Calculated properties

Crystal & System & Theory & Remark & Result \\
\hline
2×1-reconstructed Si$_{0.5}$Ge$_{0.5}$(100) surface, one F per dimer atom & etch step F2(g) → F (on a further Ge) + F (on its neighbour Si and the site's own Ge), with the surface's Si-Ge (the named bond) parted (the first reaction of F2 near the Ge-Si back bond of (*Si)2(*SiF)GeF), near the site: one Si atom starts bonded to Si at 2.35, Ge at 2.39, Ge at 2.40, Ge at 2.40 Å, 1.22 nm² cell & r2SCAN+rVV10 & this method missed its lab check on barriers; another bond may react more easily; one random arrangement of the alloy & activation energy E$_a$, referenced to the adsorbed state 0.05 eV; transition state energy with respect to the separated reactants -0.22 eV; reverse reaction barrier 4.84 eV; max_(i<j) (E$_j$ − E$_i$) along the reaction path 0.05 eV \\
Si(100)-(2×1) fully terminated by H–Si–Si–NH$_2$ dimers, all oriented the same way along the row & reaction N-H* + AlCl3 → N-AlCl2* + HCl (first ligand exchange), calculated in a cell of 1.18 square nanometers & HSE06-D3(BJ)//r2SCAN+rVV10 with a CCSD(T) cluster correction & r2SCAN+rVV10 missed its lab check on barriers; the saddle may be that of another motion & ΔE‡, largest minimum-to-saddle rise 0.93 eV; TS energy relative to isolated reactants -1.21 eV; backward barrier from an intermediate 0.32 eV; overall E$_a$ (max. rise from any state to a later state, incl. desorption) 1.24 eV \\
oxygen at an interstitial site near the junction of monoclinic-phase HfO$_2$(001) and amorphous SiO$_2$ & 2.3 Å into the monoclinic HfO2 from interface 2, bonded to 3 Hf at charge 0, bonded to 3 Hf at charge -2 & HSE06 & one site in one model; the defect moves or rebonds away from this site & spin-only total magnetic moment of the supercell, charge state -1 1 μ_B; nearest-neighbour distance of the O atom (O–Hf), q = -1 2.030 angstrom; IAO charge on the oxygen atom (q = -1) -0.74 e; highest Hirshfeld atomic spin density, on O, q = -1 0.59 μ_B \\
bare Cu(111) & N atom (bonded to 2 C and Ge; N-C 1.47 to 1.48 Å, N-Ge 1.89 Å) of intact adsorbed Ge(NMe2)4, coverage 1.14 per nm² & r2SCAN ΔSCF on r2SCAN+rVV10 geometries & its lab check passed, but had no case like this; the hole is probably overscreened in this small cell & E$_B$(N 1s) (E$_F$ = 0, calibrated to one experimental line) 399.30 eV \\